Simulation summary

## rhombohedral ordered HgS$_{0.2}$Se$_{0.2}$Te$_{0.6}$ (R3m)
DFT-LDA results
remark: doubtful: it includes the strain energy of another functional's geometry
heat of formation: -0.11 eV/atom